DFT results

formula, system, theory, calculated widest gap in the density of states around EF [eV], calculated energy gap between occupied and unoccupied states [eV], experimental value
β-iron disilicide, "Ru_Fe defect (site 1 of 2), 1 in 8", RS-DDH, 1.152, 1.152, "undoped FeSi2 (β, orthorhombic, Cmce): band gap = 0.87 eV (298 K, direct)"